DFT results

[DFT-PBEsol] Li5Ga2Al2 in P-3m1, trigonal: mass per unit volume = 2.77 g/cm^3, decomposition energy (negative if stable) = 9 meV atom⁻¹, DOS at the Fermi level = 0.13 per eV per atom
[DFT (r2SCAN)] Y2Pd5Ga3 in Cmc2_1, orthorhombic: modulus of rigidity (G) = 38 GPa, Young's modulus E = 104 GPa
[DFT (r2SCAN)] Sc6C2O2N in C2/m: modulus of rigidity (G) = 108 GPa, Young's modulus E = 259 GPa
[r²SCANh] Cu2ZnPtO4 in Cmmm, orthorhombic: calculated E_g = 1.8 eV
[r²SCAN's bands fitted to HSE06's (with spin-orbit coupling)] Si2TeS in P21, temperature: 900, bands: hse06, carriers: holes, doping: 19: HSE06+SOC band gap of the bands used = 1.00 eV
[hybrid DFT (HSE06)] Sc2Ti2O7 in C2/m: cell volume per atom = 13 Å^3/atom
[r²SCANh, of the electrons alone, at long wavelengths] anti-Ruddlesden-Popper Sr4Sb2O: linear birefringence = 0.078, index of refraction = 2.609
[DFT (r2SCAN)] Ba2Sr3P3H in C2/m, monoclinic: bulk elastic modulus = 39 GPa
[DFT (r2SCAN)] Zr5ReOs4 in R-3m, rhombohedral: 300 K resistivity of 8-nm-wide square nanowires calculated with the r²SCAN functional = 22.7 uOhm cm
[DD-RSH-CAM with spin-orbit coupling] HgBe4I10 in P1, triclinic: calculated E_g = 5.2 eV
[MPB, on r²SCAN+rVV10 with the gap of HSE06] ordered CdGeTe1.5Se0.5 in R3m, rhombohedral: minimum pitch between two waveguides at 1550 nm = 746 nm
[r²SCAN+rVV10] CuCrS2 in P6_3mc, hexagonal (remark: without LO-TO splitting): top zone-centre optical mode = 407 cm^-1